DFT results

crystal, system, theory, remark, adsorbate-induced shift of the vacuum level [eV]
"AlCl3 adsorbed on Si(111), with one F on each top Si atom", "coverage 0.87 per nm², intact", r2SCAN+rVV10, an idealized termination, 0.73